Crystal, Symmetry, System, Theory, Remark, Result
NiAu2Sb6, P-31m, -, DFT (PBEsol), -, density of states N(E) averaged over approximately E_F ± 0.2 eV 0.383 states/eV per atom; Hill-averaged shear modulus G_H 33.64 GPa; Hill-averaged Young's modulus 88.99 GPa; elastic modulus C11 130.2 GPa; elastic modulus C12 60.10 GPa; elastic modulus C13 68.53 GPa
tellurium (Te), Pm-3m, "(001) surface plane, 9.5 Å film", WC, doubtful, density of states N(E) averaged over approximately E_F ± 0.2 eV 0.717 states/eV per atom
LaRh6In5, Cmmm, "(010) surface, 6.8 Å film", DFT (PBEsol), doubtful, density of states N(E) averaged over approximately E_F ± 0.2 eV 0.616 states/eV per atom
ordered NbW0.2Mo0.8, P4/mmm, "(101) surface plane, 12.5 Å film", rev-vdW-DF2, doubtful, density of states N(E) averaged over approximately E_F ± 0.2 eV 0.914 states/eV per atom
Y3GeTe2, Immm, -, DFT (LDA), -, density of states N(E) averaged over approximately E_F ± 0.2 eV 0.338 states/eV per atom
PtCu2Al, F-43m, -, WC, -, density of states N(E) averaged over approximately E_F ± 0.2 eV 0.313 states/eV per atom; average Fermi velocity 10.30 10⁵ m/s
V4Al5, I4/mmm, "(001) surface plane, 3.5 Å film", r²SCAN+rVV10, -, density of states N(E) averaged over approximately E_F ± 0.2 eV 1.039 states/eV per atom
MnCuGa, -, "(11-20) surface slab, about 8 Å thick, with Ni for the outermost Cu", DFT (PBEsol), -, density of states N(E) averaged over approximately E_F ± 0.2 eV 0.706 states/eV per atom; degree of spin polarisation around E_F -39.58 %; largest local magnetic moment (spin contribution) 3.433 μB
Heusler Co2MnGa, -, "(110) surface plane, 6.0 Å film", DFT (r2SCAN), -, density of states N(E) averaged over approximately E_F ± 0.2 eV 0.889 states/eV per atom; degree of spin polarisation around E_F -24.05 %; largest local magnetic moment (spin contribution) 3.573 μB
Pt2CuIn4, R-3m, "(11-20) surface plane, 6.4 Å film", DFT (LDA), -, density of states N(E) averaged over approximately E_F ± 0.2 eV 0.519 states/eV per atom
CaGa2Sn, Pnma, "(100) surface plane, 10.7 Å film", AM05, doubtful, density of states N(E) averaged over approximately E_F ± 0.2 eV 0.337 states/eV per atom
PrMnGe, P4/nmm, -, DFT (r2SCAN), -, density of states N(E) averaged over approximately E_F ± 0.2 eV 2.109 states/eV per atom; degree of spin polarisation around E_F 61.31 %; largest local magnetic moment (spin contribution) 4.039 μB